Simulation summary

formula, system, theory, quadrupole coupling eQVzz/h of ⁶⁹Ga [MHz], field-gradient asymmetry η, net spin on the atom (in its Voronoi cell) [electrons], net s spin on the atom (in its PAW sphere) [electrons], net p spin on the atom (in its PAW sphere) [electrons], net d spin on the atom (in its PAW sphere) [electrons]
wurtzite GaN, "Al_Ga–Ca_Ga, charge +1, spin 1, about C1 symmetry, nucleus: Ga with 4 N at 1.91 to 1.98 Å, 4.07 Å from the atom with the most spin", DFT-HSE06, 24.9, 0.52, -0.005, -0.005, -0.010, 0.009